Within harmonic transition-state theory on optB88-vdW//rev-vdW-DF2, the reaction Rh(acac)3* → Rh(CH3C(O)CHC(CH2)O)(acac)2* + H* on Rh(111) precovered with 23.5 B per nm² (1.57 nm² cell, acac: acetylacetonate) (remark: the same calculation in rev-vdW-DF2 missed its lab check on clean surfaces' barriers; the surface itself rearranges; the layer has a lower arrangement that the search missed; the search may have missed a lower arrangement of the layer) is found to have a log10(k_1/s⁻¹), forward step, T = 200 °C of 4.5, a log10(k_1/s⁻¹), forward step, T = 300 °C of 5.9 and a log10(k_1/s⁻¹), forward step, T = 400 °C of 6.9.

CCHCHCO* dissociation to CCCHCO* + H* at the (110) surface of tungsten was studied in harmonic transition-state theory on optB88-vdW//rev-vdW-DF2 (remark: the same calculation in rev-vdW-DF2 missed its lab check on barriers), where its log10(k_1/s⁻¹), forward step, T = 200 °C equals 1.3, its log10(k_1/s⁻¹), forward step, T = 300 °C equals 3.4, its log10(k_1/s⁻¹), forward step, T = 400 °C equals 4.9 and its log10(k_rev/s⁻¹) at 300 °C, per site at unit coverages equals 2.9.

the reaction Ru(EtCp)(dmpd)* + O* → Ru(dmpd)* + cyclo[C(CH2CH3)(O)CHCHCHCH]* on Ru(0001) precovered with 7.5 O per nm² (1.59 nm² cell, dmpd: 2,4-dimethylpentadienyl) was studied in harmonic transition-state theory on rev-vdW-DF2 (remark: this method missed its lab check on clean surfaces' barriers; the path may rise further; only an estimate, as no saddle converged; may be too fast, as any rise to the separated fragments isn't counted), where its log10(k_f/s⁻¹) at 200 °C, per site at unit coverages equals -12.7, its log10(k_f/s⁻¹) at 300 °C, per site at unit coverages equals -8.0 and its log10(k_f/s⁻¹) at 400 °C, per site at unit coverages equals -4.8.

Within harmonic transition-state theory on optB88-vdW//rev-vdW-DF2, the reaction HCHO* → CH2* + O* on Si-terminated Mo3Si(110) (remark: the same calculation in rev-vdW-DF2 missed its lab check on barriers) is found to have a log10(k_1/s⁻¹), forward step, T = 200 °C of 7.2, a log10(k_1/s⁻¹), forward step, T = 300 °C of 8.2, a log10(k_1/s⁻¹), forward step, T = 400 °C of 9.0, a log10(k_rev/s⁻¹) at 300 °C, per site at unit coverages of 0.6 and a base-10 logarithm of the reactive sticking coefficient at 300 °C of 0.0.

the reaction AlCl3* + CoCl2* → AlCl4* + CoCl* on Al/Co-terminated CoAl(110) was studied in harmonic transition-state theory on rev-vdW-DF2 (remark: this method missed its lab check on barriers; only an estimate, as no saddle converged), where its log10(k_f/s⁻¹) at 200 °C, per site at unit coverages equals 0.7, its log10(k_f/s⁻¹) at 300 °C, per site at unit coverages equals 2.7 and its log10(k_f/s⁻¹) at 400 °C, per site at unit coverages equals 4.1.

the reaction hfac* → CF3C(O)CC(CF3)O* + H* on Al-terminated θ-CuAl2(001) (hfac: hexafluoroacetylacetonate) was studied in harmonic transition-state theory on RPBE//rev-vdW-DF2 (remark: the surface itself rearranges; the saddle has no imaginary mode on a rigid slab; a much lower path may exist), where its log10(k_1/s⁻¹), forward step, T = 200 °C equals -7.2, its log10(k_1/s⁻¹), forward step, T = 300 °C equals -3.6 and its log10(k_1/s⁻¹), forward step, T = 400 °C equals -1.1.

the reaction H2O* + Cl* → HCl* + OH* on Mo/Si-terminated tetragonal MoSi2(110) was studied in harmonic transition-state theory on r²SCAN+rVV10//rev-vdW-DF2 (remark: the same calculation in rev-vdW-DF2 missed its lab check on barriers), where its log10(k_f/s⁻¹) at 200 °C, per site at unit coverages equals 3.0, its log10(k_f/s⁻¹) at 300 °C, per site at unit coverages equals 4.6, its log10(k_f/s⁻¹) at 400 °C, per site at unit coverages equals 5.7 and its log10(k_rev/s⁻¹) at 300 °C, per site at unit coverages equals 11.7.

Within harmonic transition-state theory on r²SCAN+rVV10//rev-vdW-DF2, SiFI3* → SiFI2* + I* on the Si-terminated CoSi2(111) surface (remark: the same calculation in rev-vdW-DF2 missed its lab check on barriers) is found to have a log10(k_1/s⁻¹), forward step, T = 200 °C of 6.5, a log10(k_1/s⁻¹), forward step, T = 300 °C of 7.7, a log10(k_1/s⁻¹), forward step, T = 400 °C of 8.5, a log10(k_rev/s⁻¹) at 300 °C, per site at unit coverages of -6.8 and a base-10 logarithm of the reactive sticking coefficient at 300 °C of -4.3.